| Compound | Case | Functional | Remark | Result |
|---|---|---|---|---|
| amorphous mixed oxide of indium, gallium and zinc in the atomic proportions 3:1:2 | O atom (bonded to 2 In and 2 Zn at 1.93 to 2.35 Å), undefected host, quenched structure no. 6 | HSE06 on r2SCAN geometries | such values missed their lab check; a learned potential made the glass | quadrupole coupling C_Q of ¹⁷O -1.79 MHz |
| amorphous InGaZnO4 | O atom (bonded to 1 In, 1 Ga and 2 Zn; 3.21 Å from the defect) at an O vacancy holding one H (charge -1; as H on metal; the missing O was bonded to 1 In and 2 Ga; nearest metals Ga at 1.5 Å, Zn at 1.6 Å, Zn at 2.3 Å, Ga at 2.5 Å and Ga at 3.0 Å) | r2SCAN meta-GGA | such values missed their lab check; a learned potential made the glass; metals trap two of the electrons, and in HSE06 such forms are almost never as stable as charge +1 | quadrupole coupling C_Q of ¹⁷O -1.58 MHz; field-gradient asymmetry η 0.15 |
| amorphous In-Ga-Zn oxide (In:Ga:Zn = 2:1:1) | O atom (bonded to 3 In and 1 Ga at 1.88 to 2.39 Å), defect-free, quenched sample 5 | HSE06 on r2SCAN geometries | such values missed their lab check; a learned potential made the glass; the sign means little, as η is near 1 | quadrupole coupling C_Q of ¹⁷O -1.47 MHz |
| amorphous mixed oxide of indium, gallium and zinc in the atomic proportions 1:3:2 | O atom (bonded to 1 In, 1 Ga and 1 Zn at 1.87 to 2.12 Å), undefected host, quenched structure no. 1 | r2SCAN with semicore states | such values missed their lab check; a learned potential made the glass | quadrupole coupling C_Q of ¹⁷O 4.33 MHz |